With r²SCAN, we obtain for MgBe2Te3 (space group Cc) a density of 4.52 g/cm³, an energy above competing phases of 45 meV/atom and a cohesive energy of 3.31 eV/atom.

Calculations on HfP (space group P-6m2) with r2SCAN+rVV10 yield a density of 9.55 g/cm³, an energy above competing phases of 198 meV/atom, a cohesive energy of 6.37 eV/atom and a states at Fermi level of 0.28 per eV per atom. In the lab, HfP (P63/mmc) shows a density of 9.78 g/cm³ (X-ray).

Calculations on La2I2Cl (space group R-3m) with r2SCAN+rVV10 yield a density of 5.56 g/cm³, an energy above competing phases of 33 meV/atom, a cohesive energy of 4.29 eV/atom and a states at Fermi level of 0.49 per eV per atom.

With r2SCAN+rVV10, we obtain for Bi2Sb2S3 (space group R-3m) a density of 6.48 g/cm³, an energy above competing phases of 36 meV/atom, a cohesive energy of 3.13 eV/atom and a states at Fermi level of 0.03 per eV per atom.

With r2SCAN+rVV10, we obtain for GeAs2Se4 (space group R-3m) a density of 5.63 g/cm³ and a cohesive energy of 3.12 eV/atom.

With r²SCAN, we obtain for GdDyC4 (space group Cmmm) a density of 7.20 g/cm³, an energy above competing phases of 43 meV/atom and a states at Fermi level of 0.27 per eV per atom.

Calculations on BaLaGa3O7 (space group Cmm2) with r²SCAN yield a density of 5.47 g/cm³, an energy above competing phases of -7 meV/atom and a cohesive energy of 5.51 eV/atom.

With r2SCAN+U, we obtain for CaMnZr2O6 (space group R3) a density of 4.78 g/cm³ and an energy above competing phases of 32 meV/atom.